DFT-PBEsol predicts that tetragonal Zn4ZrP2As2 in P4/mmm, No. 123 (-1% biaxial strain in the (001) plane) has a lattice constant a of 3.859 Å, a lattice constant c of 11.44 Å, a density of 5.502 g/cm³, a mean distance to the nearest neighbour of 2.448 Å, a shortest distance from Zn to its first shell of neighbours of 2.343 Å and a longest distance from Zn to its first shell of neighbours of 2.729 Å.